[r2SCAN] TaPd2 [Immm], Al at the Pd position, 1 in 18: lattice constant a = 2.840 Å, lattice constant b = 3.897 Å, lattice constant c = 8.426 Å, mean distance from the doped site to its 12 nearest neighbours = 2.801 Å, change in volume per atom = 0.049 %
[r2SCAN] Mn3As [P21/m], Ge at the As position, 1 in 8 (remark: doubtful): lattice constant a = 3.783 Å, lattice constant b = 3.789 Å, lattice constant c = 8.496 Å, mean distance from the doped site to its 9 nearest neighbours = 2.614 Å, change in volume per atom = 0.415 %